Cu2NpO4 (C2/m) was studied in r2SCAN meta-GGA, where its ΔH_f equals -1.89 eV/atom. Cu3Au2Al2 (C2/m) was studied in r2SCAN meta-GGA, where its D(E_F) equals 0.26 per eV per atom. Within r2SCAN meta-GGA, Nd2 O5 Os1 (I4/m) is found to have an Os–O nearest-neighbor distance of 1.92 Å and a Nd–O nearest-neighbor distance of 2.36 Å. Within r2SCAN meta-GGA, Ba1 Cu8 Zn4 (I4/mmm) is found to have a shortest Zn–Zn bond length of 2.43 Å, a shortest Cu–Cu bond length of 2.48 Å and a Ba–Cu nearest-neighbor distance of 3.21 Å. In2 La1 Pd5 (Immm) was studied in r2SCAN meta-GGA, where its unscreened plasma energy of the conduction electrons equals 4.11 eV, its unscreened plasma energy (minimum over polarisation directions) equals 3.00 eV, its lowest plasmon excitation energy equals 9.11 eV, its solar energy absorption of an opaque layer equals 44 %, its daylight transmission at 10 nm thickness equals 25 % and its spectral width of the hyperbolic regime equals 0.00 eV. Within r2SCAN meta-GGA, Hf2 La1 Sn1 (Cmcm) is found to have a PDOS(E_F) of lanthanum 5d orbitals per eV per atom of La of 0.72, a PDOS(E_F) of lanthanum 4f orbitals per eV per atom of La of 0.056, a PDOS(E_F) of hafnium 5d orbitals per eV per atom of Hf of 0.47, a PDOS(E_F) of tin 5s orbitals per eV per atom of Sn of 0.009 and a PDOS(E_F) of tin 5p orbitals per eV per atom of Sn of 0.29. Mg2NbPt3Sb3 (Cc) was studied in r2SCAN meta-GGA, where its principal component of the electric field gradient at the niobium site equals -0.93 ×10²¹ V/m², its electric field gradient asymmetry η at the niobium nucleus equals 0.42, its abs(C_Q) for Nb equals 7.20 MHz and its highest Nb NQR frequency equals 1.18 MHz. Within r2SCAN meta-GGA, In1 Pd2 Si1 Sr1 (P4/nmm) is found to have a bulk elastic modulus of 91 GPa. Within r²SCAN+rVV10, Sc4Bi3 (I-43d) is found to have a Sc–Bi nearest-neighbor distance of 3.03 Å. K2U2ZrSe6 (C2/m) was studied in HSE06 hybrid DFT, where its calculated energy band gap equals 0.31 eV. scheelite-type NaTmMo₂O₈ (I4̄) was studied in r2SCAN meta-GGA, where its electron effective mass equals 2.30 m0. C1 K2 Li1 Mn1 O7 P1 (P2₁/m) was studied in r²SCAN+U, where its C–O nearest-neighbor distance equals 1.28 Å, its P–O nearest-neighbor distance equals 1.54 Å, its Li–O nearest-neighbor distance equals 1.89 Å, its Mn–O nearest-neighbor distance equals 2.03 Å and its K–O nearest-neighbor distance equals 2.64 Å. Within r2SCAN meta-GGA, Cs3 F5 (Fdd2) is found to have an energy above hull (E_hull) of 48 meV atom⁻¹, a crystal binding energy relative to isolated atoms of 3.01 eV/atom and a volumetric mass density of 4.48 g/cm^3. La1 Pd4 Sb1 (Cmmm) was studied in r2SCAN meta-GGA, where its principal component of the electric field gradient at the lanthanum site equals 9.56 ×10²¹ V/m², its electric field gradient asymmetry η at the lanthanum nucleus equals 0.22, its abs(C_Q) for La equals 47.6 MHz, its highest La NQR frequency equals 10.2 MHz, its principal component of the electric field gradient at the antimony site equals -5.33 ×10²¹ V/m² and its electric field gradient asymmetry η at the antimony nucleus equals 0.65. Mo1 Ni3 Rh3 (P6₃/m) was studied in r2SCAN meta-GGA, where its magnetic moment per atom equals 0.36 μB per atom. Within HSE06 hybrid DFT, Cd2 Fe3 O8 (C2) is found to have a calculated smallest direct gap of 1.52 eV. Within r²SCAN+rVV10, the 121Sb Mössbauer parameters of As7 In8 Sb1 (F4̄3m) is found to have a chemical isomer shift of antimony with respect to InSb of 0.80 mm/s and a Sb quadrupole interaction eQV_zz of 0.00 mm/s. Within r2SCAN meta-GGA, Pt2 Si1 Y2 (C2/c) is found to have an unscreened plasma energy of the conduction electrons of 2.60 eV, an unscreened plasma energy (minimum over polarisation directions) of 2.06 eV, a lowest plasmon excitation energy of 14.79 eV, a solar energy absorption of an opaque layer of 44 %, a daylight transmission at 10 nm thickness of 32 % and a spectral width of the hyperbolic regime of 0.00 eV. Within r²SCAN+rVV10, C₁₅H₁₃N₃ (P1̄) is found to have a ΔH_f of 0.01 eV/atom. In2 Ir2 Zn1 (C2/c) was studied in r2SCAN meta-GGA, where its mean Ir Bader volume equals 21.4 Å³, its mean Zn Bader volume equals 12.8 Å³ and its mean In Bader volume equals 17.1 Å³. Cr1 Ga1 Ni1 O4 (P4₁22) was studied in r²SCAN+U, where its n(Ni 3d) per atom summed over filled states equals 8.2, its centre of gravity of the occupied Ni 3d states with respect to the top of the valence band equals -2.62 eV, its n(Ga 4s) per atom summed over filled states equals 0.5, its centre of gravity of the occupied Ga 4s states with respect to the top of the valence band equals -6.53 eV, its n(Ga 4p) per atom summed over filled states equals 0.8 and its centre of gravity of the occupied Ga 4p states with respect to the top of the valence band equals -4.58 eV. Within r²SCAN+rVV10 shifted to the HSE06 gap, Sb2SeS2 (C2/m) is found to have a n(589 nm) at 33° from c of 3.43, a 589 nm refractive index along an indicatrix axis inclined at 40° to a of 4.30 and an index of refraction along b at a wavelength of 589 nm of 4.73. Within r2SCAN meta-GGA, CaCuAgSi2 (I-4m2) is found to have an average QTAIM charge of Ca of 1.40 e, an average QTAIM charge of Cu of -0.15 e, an average QTAIM charge of Ag of -0.49 e and an average QTAIM charge of Si of -0.38 e. Within r²SCAN+rVV10, I1 Pb2 S4 U1 (C2/m) is found to have an energy above hull (E_hull) of 40 meV atom⁻¹, a crystal binding energy relative to isolated atoms of 4.29 eV/atom, a volumetric mass density of 6.69 g/cm^3 and a formation energy per atom including spin-orbit coupling of -0.991 eV/atom. ZrRhAs (F-43m) was studied in r2SCAN meta-GGA, where its bulk elastic modulus equals 160 GPa. Within r²SCAN+U+rVV10, LiTl2CrCl6 (P-3m1) is found to have an effective mass of electrons in the (001) plane of 2.4 m0. Within r²SCAN+rVV10, Cd1 Cs2 Se4 Sn1 (I4̄2m) is found to have an effective mass of electrons in the (001) plane of 0.53 m0 and an electron effective mass along c of 0.28 m0. F1 Se2 Tl1 U1 (P2₁/m) was studied in r²SCAN+rVV10, where its magnetisation μ_0M equals 0.17 T. Within r²SCAN+U, Mg1 Mn2 Na2 O6 (R3̄) is found to have a Mn–O nearest-neighbor distance of 1.91 Å, a Mg–O nearest-neighbor distance of 2.04 Å and a Na–O nearest-neighbor distance of 2.37 Å. Bi3 In4 Sn4 (P1̄) was studied in r²SCAN+rVV10, where its worst-axis ρ_0λ equals 11.5 ×10⁻¹⁶ Ω m². Within r2SCAN meta-GGA, Al2 La1 Mg2 (I4/mmm) is found to have a plasma frequency of 3.60 eV, a root-mean-square Fermi velocity of 6.16 ×10⁵ m/s, a figure of merit ρ_0λ of 25.2 ×10⁻¹⁶ Ω m², a smallest principal plasma frequency of 2.95 eV, a Drude plasma energy (maximum over directions) of 3.88 eV and a figure of merit ρλ along the optimal transport axis of 23.6 ×10⁻¹⁶ Ω m². Within r2SCAN meta-GGA, Au1 Sc2 Zn3 (Pmm2) is found to have a calculated energy band gap of 0.00 eV.